PBEsol+D3(BJ) gives BaSrAu10 (space group P6/mmm) (-0.8% uniaxial strain along [0001]) (remark: doubtful: it includes the strain energy of another functional's geometry) a ΔE vs. the undeformed cell of -0.061 meV atom⁻¹.
PET-OMAD-S (machine-learned potential) gives HfSi<sub>2</sub>O<sub>6</sub> (space group C2) (+0.8% (001) biaxial strain) a ΔE vs. the undeformed cell of 0.378 meV atom⁻¹ and a mean biaxial stress (tension positive) of 0.483 GPa.